Calculated properties

Compound	Symmetry	Case	Functional	Remark	Result
NaVS2	R3m	-	DFT (r2SCAN)	not the ground state	spin polarisation near the Fermi level 100 %
palladium silver arsenide Pd5Ag2As	I4/mmm, No. 139	-0.75% biaxial strain in the (110) plane	DFT-PBEsol	-	volume 15 Å³/atom
Fe5Sn intermetallic	P-3m1, No. 164	-	hybrid DFT (HSE06)	-	density of states within about 0.2 eV of the Fermi level 0.191 states/eV per atom; spin polarisation near the Fermi level 14.56 %; largest spin moment on one atom 2.944 μB
KScBi2O6	R3	-	DFT-PBEsol	-	volume 15 Å³/atom